First-principles data

trigonal Hf2TiNbN4 in P3m1, no. 156 / DFT-PBEsol / theoretical bandgap energy: 0.00 eV